Simulation summary

Fe3SnAl2 (P4/mmm) was studied in PBEsol, where its D_calc equals 7.521 g/cm^3, its mean nearest-neighbour distance equals 2.516 Å, its lattice parameter a equals 2.943 Å, its lattice parameter c equals 8.675 Å and its mean Sn-site bond distance (CN = 8) equals 2.606 Å. Within PET-MAD-S 1.6 (machine-learned potential), BaSr3H4As4 (Imm2) is found to have a cell volume per atom of 24.3 Å³/atom.